First-principles data

compound, system, functional, remark, result
the reaction CH3CHCH2* → CH2CHCH2* + H* on Al/Cu-terminated θ-CuAl2(101), -, harmonic transition-state theory on rev-vdW-DF2, this method missed its lab check on barriers; the surface itself rearranges, "log10 of the reverse rate constant in s⁻¹ at 300 °C, per site at unit coverages 7.5"
the reaction Al(CH3CH(CH2)CH3)3Cl* → Al(CH3CH(CH2)CH3)3* + Cl* on Al-terminated RuAl(100), -, harmonic transition-state theory on RPBE//rev-vdW-DF2, -, "log10 of the reverse rate constant in s⁻¹ at 300 °C, per site at unit coverages 8.0"
Si₂H₆* → 2 SiH₃* on Cp-precovered Mo(110) (2.3 Cp/nm²), cell cross-section 1.75 nm^2, harmonic transition-state theory on RPBE//rev-vdW-DF2, "the path may rise further; only an estimate, as no saddle converged", "log10 of the reverse rate constant in s⁻¹ at 300 °C, per site at unit coverages -18.1"
reaction Ni(cyclo[CCHCHCHCH])(Cp)* → Ni(Cp)* + cyclo[CCHCHCHCH]* on Ni/Si-terminated NiSi(010) (axes b < a < c), -, harmonic transition-state theory on r2SCAN+rVV10//rev-vdW-DF2, "the same calculation in rev-vdW-DF2 missed its lab check on barriers; the surface itself rearranges; the barrier may be far too high, as the path may not begin at the reactant's lowest pose", "log10 of the reverse rate constant in s⁻¹ at 300 °C, per site at unit coverages 3.4"
the reaction Si2H6* → 2 SiH3* on Ni-terminated δ-Ni2Si(100) (axes b < a < c) precovered with 13.4 Si per nm², 1.05 nm² cell, harmonic transition-state theory on optB88-vdW//rev-vdW-DF2, the same calculation in rev-vdW-DF2 missed its lab check on clean surfaces' barriers; the surface itself rearranges, "log10 of the reverse rate constant in s⁻¹ at 300 °C, per site at unit coverages -10.3"
ALD surface step Si₂H₆* + Cl* → SiH₃SiH₂* + HCl* on Ir(111) with 7.8 nm⁻² of preadsorbed Cl, cell cross-section 1.03 nm^2, harmonic transition-state theory on RPBE//rev-vdW-DF2, "a bond is so stretched that an adsorbate may be little more than its pieces; the layer rearranges into a higher form than its reference, and a lower one may exist; the search may have missed a lower arrangement of the layer; no saddle was found on the path; may be too fast, as any rise to the separated fragments isn't counted", "log10 of the reverse rate constant in s⁻¹ at 300 °C, per site at unit coverages 0.6"
reaction Ru(CH3C(O)CHC(CH2)O)(acac)(CO)2* → Ru(acac)(CO)2* + CH3C(O)CHC(CH2)O* on Ru(0001), acac: acetylacetonate, harmonic transition-state theory on optB88-vdW//rev-vdW-DF2, "the same calculation in rev-vdW-DF2 missed its lab check on barriers; a ligand is bound by another atom than usual; the barrier may be far too high, as the top wasn't joined to the reactant; no saddle, as the path falls straight to the products", "log10 of the reverse rate constant in s⁻¹ at 300 °C, per site at unit coverages 5.2"
surface reaction RhCl(CO)₂(ads) + AlH₂(ads) → Rh(CO)₂(ads) + AlH₂Cl(ads) on Rh(111), -, harmonic transition-state theory on r2SCAN+rVV10//rev-vdW-DF2, "the same calculation in rev-vdW-DF2 missed its lab check on barriers; a bond is so stretched that an adsorbate may be little more than its pieces; a ligand is bound by another atom than usual; the barrier may be far too high, as the path may not begin at the reactant's lowest pose; only an estimate, as no saddle converged; the slab's lower magnetic state isn't used; further bonds break past the saddle", "log10 of the reverse rate constant in s⁻¹ at 300 °C, per site at unit coverages -1.0"
reaction SiH3CH3* → CH3* + SiH3* on Si-terminated IrSi(011) (axes b < a < c) precovered with 5.1 F per nm², cell cross-section 1.57 nm^2, harmonic transition-state theory on optB88-vdW//rev-vdW-DF2, "the same calculation in rev-vdW-DF2 missed its lab check on clean surfaces' barriers; the barrier may be too high, as the path starts above the reactants' lowest state; the surface itself rearranges; the layer rearranges into a higher form than its reference, and a lower one may exist", "log10 of the reverse rate constant in s⁻¹ at 300 °C, per site at unit coverages -16.5; log10 of the probability of reaction per impinging gas molecule at 300 °C, provided the layer does not block it -22.7"
Al(CH₃)₃* + NiCl₂* -> Al(CH₃)₃Cl* + NiCl* on Al-terminated NiAl (100), -, harmonic transition-state theory on optB88-vdW//rev-vdW-DF2, "the same calculation in rev-vdW-DF2 missed its lab check on barriers; a bond is so stretched that an adsorbate may be little more than its pieces; only an estimate, as no saddle converged; further bonds break past the saddle", "log10 of the reverse rate constant in s⁻¹ at 300 °C, per site at unit coverages 12.1"
SiH₃Cl* → SiH₃* + Cl* on Co/Si-terminated CoSi(100) with 8.5 Cl/nm² preadsorbed, cell cross-section 1.17 nm^2, harmonic transition-state theory on rev-vdW-DF2, "this method missed its lab check on clean surfaces' barriers; the surface itself rearranges; the layer rearranges into a higher form than its reference, and a lower one may exist; the saddle has no imaginary mode on a rigid slab", "log10 of the reverse rate constant in s⁻¹ at 300 °C, per site at unit coverages -3.7"
"SiH₄* → SiH₃* + H* elementary reaction on Si-terminated PtSi ((011) facet, axes b < a < c) with an Pt precoverage of 17.7 per nm²", cell cross-section 1.58 nm^2, harmonic transition-state theory on optB88-vdW//rev-vdW-DF2, the same calculation in rev-vdW-DF2 missed its lab check on clean surfaces' barriers; a bond is so stretched that an adsorbate may be little more than its pieces; the saddle has no imaginary mode on a rigid slab, "log10 of the reverse rate constant in s⁻¹ at 300 °C, per site at unit coverages -2.8"
the reaction SiH3CH3* → SiH2CH3* + H* on Si-terminated Mo3Si(110) precovered with 17.7 F per nm², 1.35 nm² cell, harmonic transition-state theory on optB88-vdW//rev-vdW-DF2, "the same calculation in rev-vdW-DF2 missed its lab check on clean surfaces' barriers; the surface itself rearranges; the layer rearranges into a higher form than its reference, and a lower one may exist; an adsorbed state may be short-lived", "log10 of the reverse rate constant in s⁻¹ at 300 °C, per site at unit coverages 2.8"
dissociation of Mo(NH)I* into MoI* and NH* on Mo/N-terminated β-Mo₂N(001), -, harmonic transition-state theory on optB88-vdW//rev-vdW-DF2, "the same calculation in rev-vdW-DF2 missed its lab check on barriers; a lower path, on which other bonds change too, may exist", "log10 of the reverse rate constant in s⁻¹ at 300 °C, per site at unit coverages 6.0"
SiH₂I₂* → SiH₂I* + I* over Si-terminated tetragonal MoSi₂(112) in the presence of 1.8 C₆H₆ per nm², cell cross-section 1.65 nm^2, harmonic transition-state theory on rev-vdW-DF2, this method missed its lab check on clean surfaces' barriers; an adsorbed state may be short-lived, "log10 of the reverse rate constant in s⁻¹ at 300 °C, per site at unit coverages -0.5"
"dissociation step *cyclo[CH(SiCl₃)CHCHCHCH] → *C5H5 + *SiCl₃ on HfSi(210) (Si-terminated, axes b < c < a)", -, harmonic transition-state theory on RPBE//rev-vdW-DF2, -, "log10 of the reverse rate constant in s⁻¹ at 300 °C, per site at unit coverages -8.4; log10 of the reactive uptake coefficient per gas-surface collision at T = 300 °C -13.0"
dissociation of Al(Me-amd)I2* into AlI₂* and Me-amd* on Ni₂Al₃(101̄1) with Al termination, "Me-amd: N,N'-dimethylacetamidinate", harmonic transition-state theory on r2SCAN+rVV10//rev-vdW-DF2, "the same calculation in rev-vdW-DF2 missed its lab check on barriers; only an estimate, as no saddle converged", "log10 of the reverse rate constant in s⁻¹ at 300 °C, per site at unit coverages -0.8; log10 of the reactive uptake coefficient per gas-surface collision at T = 300 °C 0.0"
the reaction AlH(CH3)2* → Al(CH3)2* + H* on Al-terminated Al3Ti(110) precovered with 3.6 CH3CH(CH3)O per nm², 1.4 nm² cell, harmonic transition-state theory on RPBE//rev-vdW-DF2, "the layer rearranges into a higher form than its reference, and a lower one may exist; an adsorbed state may be short-lived; the barrier may be too low, as DFT didn't follow the whole path", "log10 of the reverse rate constant in s⁻¹ at 300 °C, per site at unit coverages 0.7"
reaction W(Cp)* + O* → W(cyclo[CCHCHCHCH])* + OH* on W(110), -, harmonic transition-state theory on optB88-vdW//rev-vdW-DF2, "the same calculation in rev-vdW-DF2 missed its lab check on barriers; an adsorbate's ring lies on the surface, and has nearly left its metal", "log10 of the reverse rate constant in s⁻¹ at 300 °C, per site at unit coverages 9.6"
reaction Si₃H₈* + F* → SiH₃SiH₂SiH₂* + HF* on Si-terminated TaSi₂(101̄2) precovered with 15.7 F per nm², cell cross-section 1.53 nm^2, harmonic transition-state theory on optB88-vdW//rev-vdW-DF2, "the same calculation in rev-vdW-DF2 missed its lab check on clean surfaces' barriers; the surface itself rearranges; the layer rearranges into a lower form than its reference; the layer has a lower arrangement that the search missed; the barrier may be far too high, as the path may not begin at the reactant's lowest pose; the layer rearranges into a higher form than its reference, and a lower one may exist; the search may have missed a lower arrangement of the layer; may include a further rebuilding of the surface", "log10 of the reverse rate constant in s⁻¹ at 300 °C, per site at unit coverages -4.0"
cleavage of Si₃H₈* into SiH₃SiHSiH₃* and H* on CsCl-structured RuSi(110) with Ru/Si termination and 12.3 preadsorbed O per nm², cell cross-section 0.97 nm^2, harmonic transition-state theory on RPBE//rev-vdW-DF2, "the surface itself rearranges; an adsorbed state may be short-lived; the layer rearranges into a lower form than its reference; the layer has a lower arrangement that the search missed; the barrier may be too high, as the path starts above the reactants' lowest state; counts from the reactant's rearranged layer; the top may be too high, as its layer is in a higher form than the reactant's; the search may have missed a lower arrangement of the layer; may include a further rebuilding of the surface; a lower path, on which other bonds change too, may exist", "log10 of the reverse rate constant in s⁻¹ at 300 °C, per site at unit coverages 5.8"
Si₃H₈* → SiH₃SiHSiH₃* + H* on the Si-terminated NbSi₂(101̄2) surface with 7.8 CH₃O/nm² preadsorbed, cell cross-section 1.53 nm^2, harmonic transition-state theory on r2SCAN+rVV10//rev-vdW-DF2, "the same calculation in rev-vdW-DF2 missed its lab check on clean surfaces' barriers; the surface itself rearranges; the layer rearranges into a higher form than its reference, and a lower one may exist; the barrier may be too low, as DFT didn't follow the whole path", "log10 of the reverse rate constant in s⁻¹ at 300 °C, per site at unit coverages 3.0"
the reaction SiH2I2* → SiH2I* + I* on Si-terminated CoSi2(111) precovered with 9.0 Cl per nm², 1.12 nm² cell, harmonic transition-state theory on RPBE//rev-vdW-DF2, "the surface itself rearranges; the layer rearranges into a higher form than its reference, and a lower one may exist; may include a further rebuilding of the surface; only an estimate, as no saddle converged", "log10 of the reverse rate constant in s⁻¹ at 300 °C, per site at unit coverages 13.1"
SiH₃Cl* → SiH₃* + Cl* on the Si-terminated NiSi₂(111) surface with 1.7 PF₃/nm² preadsorbed, cell cross-section 1.15 nm^2, harmonic transition-state theory on r2SCAN+rVV10//rev-vdW-DF2, "the same calculation in rev-vdW-DF2 missed its lab check on clean surfaces' barriers; an adsorbed state may be short-lived; only an estimate, as no saddle converged", "log10 of the reverse rate constant in s⁻¹ at 300 °C, per site at unit coverages -2.4"